Computed values

formula & space group & case & method & remark & average electron effective mass [m₀] & experiment \\
\hline
trigonal ordered Cd$_{0.5}$Zn$_{0.5}$S$_{0.75}$Se$_{0.25}$ & P3m1 & - & rev-vdW-DF2 & - & 0.11 & - \\
Ti2SiO6 & C2 & -2% uniaxial strain along [001] & r²SCAN & doubtful & 1.82 & - \\
GaAlAs2 & P3m1 & +4.5% biaxial strain in the (0001) plane, other dimensions held & GGA-PBEsol & doubtful: the gap is so narrow that the bands may be inverted & 0.04 & - \\
tetragonal ordered Ca$_{0.5}$Sr$_{0.5}$TiO$_3$ & P4/mmm & - & GGA-PBE & - & 0.57 & - \\
Y2GaAl3N6 & P3m1 & - & LDA & - & 0.41 & - \\
trigonal ordered W$_{0.75}$Mo$_{0.25}$S$_{1.75}$Se$_{0.25}$ & P3m1 & - & GGA-PBE & - & 0.61 & - \\
MoSSe & - & 2D form, uniaxially strained in-plane by +1.5%, normal to a shortest lattice vector & GGA-PBE & - & 0.49 & - \\
trigonal MgPb$_2$Se$_2$Te & P-3m1 & - & vdW-DF-C09 & - & 0.22 & - \\
trigonal ZrSi$_5$C$_6$ & P3m1 & - & RPBE & - & 0.82 & - \\
tetragonal ScMgSe$_2$I & I-4m2 & - & GGA-PBEsol & - & 0.59 & - \\
Hf3S4Se2 & - & sheet, +1.5% biaxial strain in its plane & WC & doubtful & 0.44 & - \\
YGa2N3 & P-3m1 & - & GGA-PBEsol & - & 0.28 & - \\
tetragonal ordered Hf$_{0.75}$Ti$_{0.25}$O$_2$ & I-42m & - & GGA-PBE & - & 3.01 & - \\
monoclinic ordered Ge$_{1.5}$Si$_{1.5}$N$_4$ & C2 & - & GGA-PBE & - & 0.37 & - \\
trigonal Cd$_2$CaP$_2$ & P-3m1 & 6 GPa & GGA-PBE & - & 0.15 & - \\
orthorhombic Sr$_2$OBr$_2$ & Cmmm & - & LAK & - & 0.50 & - \\
trigonal GeBi$_4$Te$_7$ & P-3m1 & - & rev-vdW-DF2 & - & 0.11 & electron mass 0.27 m_e (298 K, conductivity mass, strongly degenerate n-type, plasma-edge reflectivity) \\
monoclinic MoMgPb$_2$O$_6$ & C2/m & - & revPBE+U & - & 1.11 & - \\
rhombohedral Li$_8$PbO$_6$ (octalithium plumbate) & R-3 & +0.8% axial strain in the [0001] direction & r²SCAN & - & 0.70 & - \\
Sn2ZrTiO6 & P4mm & - & LDA & doubtful & 0.89 & - \\
monoclinic AlB$_2$N$_3$ & Cm & +2.4% isotropic strain within the (001) plane & MS2 & - & 2.10 & - \\
Al2InGa3As6 & P31m & +1.6% biaxial strain in the (0001) plane & GGA-PBEsol & doubtful: the gap is so narrow that the bands may be inverted & 0.03 & - \\
Pb4S3Te & Cm & - & GGA-PBEsol & - & 0.44 & - \\
CsSrCl3 & Cm & -1.5% uniaxial strain along [100] & optB88-vdW & doubtful & 0.40 & - \\